Simulation summary

When the (11-20) surface of CdSnAs2 (R-3m) (7.9 Å film) is calculated with DFT-PBEsol, the specific surface energy is 0.59 J/m².
When the (112̄0) face of InAlPSb (R3m) (4.2 Å film) is calculated with DFT (LDA), the specific surface energy is 0.47 J/m².
We ran DFT-PBEsol on the (101̄0) face of Ta₅NbN₆ (P6̄2m) (9.0 Å film) and found that its specific surface energy is 3.55 J/m².
We ran DFT-PBEsol on the (1 0 0) face of WMoSi₄ (C2/m) (11.7 Å film) and found that its specific surface energy is 2.73 J/m².
We ran DFT-PBE on the (1 1 1) face of γ-FeSi₂ (6.2 Å film) and found that its specific surface energy is 1.31 J/m².
We ran SevenNet-l3i5 (machine-learned potential) on the (1 1 0) face of marshite (CuI) (6.3 Å film) and found that its specific surface energy is 0.06 J/m².
When the (010) surface of β-Ga2Se3 (Cc) (5.8 Å film) is calculated with DFT-PBEsol, the specific surface energy is 0.40 J/m².
We ran DFT-PBE on the (0 1 0) face of marcasite-type CuSe₂ (15.3 Å film) (remark: doubtful: it includes the strain energy of another functional's geometry) and found that its specific surface energy is 0.19 J/m².